| Crystal | Symmetry | System | Functional | Result |
|---|---|---|---|---|
| WPtNi2 | I-4m2 | - | SG4 | density of states N(E) averaged over approximately E_F ± 0.2 eV 0.657 states/eV per atom; mean Fermi speed 3.098 10⁵ m/s; Drude plasma energy ħω_p averaged over directions 3.877 eV; Drude plasma frequency for light polarized in the basal plane 4.462 eV; bare c-axis plasma frequency ω_p,c 2.300 eV; direction-averaged ρλ 11.88 10⁻¹⁶ Ω m² |
| MgRh2In | Fm-3m, No. 225 | - | DFT (PBEsol) | density of states N(E) averaged over approximately E_F ± 0.2 eV 0.338 states/eV per atom; mean Fermi speed 6.794 10⁵ m/s; Drude plasma energy ħω_p averaged over directions 5.442 eV; direction-averaged ρλ 12.54 10⁻¹⁶ Ω m² |
| GaTeS | Cmcm, No. 63 | 4.5 GPa | hybrid DFT (HSE06) | density of states N(E) averaged over approximately E_F ± 0.2 eV 0.144 states/eV per atom |
| WRu | Cmmm, No. 65 | lattice fixed to that of TaRu | DFT (LDA) | density of states N(E) averaged over approximately E_F ± 0.2 eV 0.517 states/eV per atom; mean Fermi speed 4.403 10⁵ m/s |